reaction CH4* → CH3* + H* on Si-terminated tetragonal WSi2(112) precovered with 4.8 CH3 per nm², 1.24 nm² surface supercell
functional: harmonic transition-state theory on optB88-vdW//rev-vdW-DF2
remark: the same calculation in rev-vdW-DF2 missed its lab check on clean surfaces' barriers
log10 k_fwd (s⁻¹) at 200 °C: -11.8
log10 k_fwd (s⁻¹) at 300 °C: -8.0
log10 k_fwd (s⁻¹) at 400 °C: -5.3
base-10 logarithm of the per-site reverse rate constant in s⁻¹ at 300 °C and unit coverages: -0.1
log10 of the probability of reaction per impinging gas molecule at 300 °C, provided the layer does not block it: -19.6

amorphous Ga-Zn oxide (Ga:Zn = 5:1), O atom (bonded to 3 Ga; 2.66 Å from the defect) at interstitial H (charge -1; as a hydroxyl; nearest metals Ga at 2.4 Å, Ga at 2.6 Å, Ga at 2.7 Å, Zn at 3.0 Å and Ga at 3.2 Å)
functional: r2SCAN meta-GGA
remark: such values missed their lab check; a learned potential made the glass; metals trap two of the electrons
¹⁷O quadrupole coupling constant (C_Q): 5.04 MHz
asymmetry ηQ of the quadrupole coupling tensor: 0.63

Al(C₂H₅)₃ on Al/Co-terminated CoAl(110) with 4.4 preadsorbed Cl atoms/nm², 0.91 nm² surface supercell
functional: r2SCAN+rVV10//rev-vdW-DF2
remark: the same calculation in rev-vdW-DF2 missed its lab check on clean surfaces; the layer rearranges into a higher form than its reference, and a lower one may exist; an adsorbed state may be short-lived; it may split as it lands; the slab's lower magnetic state isn't used
ΔE_ads (negative for stable adsorption): -0.97 eV
weakening of adsorption relative to the clean surface (positive if weaker): 0.92 eV

hydroxylated α-Al₂O₃(0001) (15.3 bridging OH nm⁻²), reaction O-H* + InMe2(dmp) → O-InMe(dmp)* + CH4 (first ligand exchange; dmp = 3-dimethylaminopropyl), 1.37 nm² surface cell
functional: r2SCAN+rVV10
remark: not checked against measurements; a bond of the adsorbed molecule has already changed
E_ads before reaction (negative = bound): -1.09 eV

polar o-phase (Pca21) ZrO₂ (001) film with 6 layers of metal ions and vacuum on both sides, polar axis ∥ c, H₂O coverage of 2 per 27 Å² cell on each face, face signs from as-cut P
functional: HSE06 on r2SCAN+rVV10 geometries
remark: the same calculation in r2SCAN+rVV10 missed its lab check; the film left that phase as it relaxed, and what it became depends on the search; rough, as the bare film leaves this phase
adsorption energy per H₂O relative to the bare film (negative if favorable): -1.200 eV

4H-silicon carbide, Nb_Si, 4H polytype, charge 0, spin 1/2, on the quasi-cubic site of Si, about C1 symmetry, nucleus: Si with 4 C at 1.86 to 1.91 Å, 3.02 Å from the atom with the most spin
functional: HSE06 hybrid DFT
remark: not fully relaxed; the isotropic part lacks core polarization
isotropic part of the ²⁹Si hyperfine tensor: -41.9 MHz
²⁹Si anisotropic hyperfine parameter b (with A∥ = a + 2b): -1.37 MHz

amorphous In-Ga-Zn-O (In:Ga:Zn = 1:2:1), O atom (bonded to 1 In, 1 Ga and 1 Zn; 2.90 Å from the defect) at interstitial H (charge -1; as H on metal; nearest metals Ga at 1.6 Å, Zn at 2.6 Å, Ga at 2.8 Å, Zn at 2.9 Å and In at 3.0 Å)
functional: r2SCAN meta-GGA
remark: not checked against measurements; a learned potential made the glass; usually not the lowest form at this charge; includes a lasting rearrangement of the glass; without the cell's charged background, about 0.2 eV higher per unit of positive charge; with the core hole its sign may differ
initial-state ΔBE(O 1s) vs. the O mean in the defect-free film: -0.01 eV
initial-state ΔBE(O 1s) vs. the same atom without the defect: -0.12 eV

cubic nickel disilicide (#225), Ge_Si
functional: RPBE on r2SCAN geometries
remark: not checked against measurements
defect formation energy of dissolved Ge, chemical potentials fixed by bulk Ge and bulk Si: 0.44 eV

H-saturated Si(001)-(2×1) surface, reaction CH3(g) + H* → CH4(g) (abstraction by a radical) at a surface Si atom, 2.36 nm² surface cell
functional: r2SCAN+rVV10
remark: its k-points omit Γ, so the gap may be too wide
energy of the slab's lowest unoccupied state relative to the vacuum level after reaction and removal of any gas-phase product: -3.90 eV

Nb(CH₃)₃Cl₂ adsorbed on the Si-terminated NbSi₂(10-12) surface precovered with 13.7 Si atoms/nm², 1.53 nm² surface supercell
functional: rev-vdW-DF2
remark: this method missed its lab check on clean surfaces; an adsorbed state may be short-lived; a ligand has nearly left the adsorbed molecule; the layer has a lower arrangement that the search missed
ΔE_ads (negative for stable adsorption): -0.84 eV
weakening of adsorption relative to the clean surface (positive if weaker): 0.88 eV

the reaction Hf(NH)F* → HfNF* + H* on Hf/N-terminated HfN(100)
functional: r2SCAN+rVV10//rev-vdW-DF2
remark: the same calculation in rev-vdW-DF2 missed its lab check; the barrier may be too low, as DFT didn't follow the whole path
Ea from the adsorbed reactant: 1.20 eV

the reaction chd* → cyclo[CH2CHCHCHCHCH]* + H* on Ru(0001) precovered with 0.6 cymene per nm², 1.59 nm² cell, chd: 1,3-cyclohexadiene, cymene: p-cymene
functional: r2SCAN+rVV10//rev-vdW-DF2
remark: the same calculation in rev-vdW-DF2 missed its lab check on clean surfaces' barriers; the clean surface's cell may differ in width; the top lies below the separated reactants or products
difference in gas-referenced transition-state energy between the covered and clean surfaces (covered − clean): 0.30 eV